Calculated properties

* niobium tungsten molybdenum sulfide Nb2WMoS8 (Pmm2, orthorhombic), neutral molybdenum antisite on the sulfur site (site 2 of 4), supercell size: 24 atoms: r2SCAN+rVV10 near-Fermi-level density of states (DOS, window half-width ≈ 0.4 eV) 0.445 states/eV per atom
* iridium platinum palladium silicide IrPt2PdSi4 (Pm, monoclinic), neutral palladium-site vacancy, (001) biaxial strain ε = +2% (indexed on the ordered crystal's axes), 32 atoms per cell: LDA near-Fermi-level density of states (DOS, window half-width ≈ 0.4 eV) 0.260 states/eV per atom